Simulation summary

Formula  System  Functional  Remark  dTS(Mo–O) of the bond formed in the reaction [angstrom]  dTS(F–Al) of the bond formed in the reaction [angstrom]  dTS(Mo–F) of the bond cleaved in the reaction [angstrom]  Lower bound on ν_imag of the transition state [cm⁻¹]
clean amorphous Al2O3  reaction MoF6 → MoF5* + F*, 1.11 nm² surface unit cell  r2SCAN+rVV10  one patch of a glass that a learned potential made  1.84  1.69  2.60  95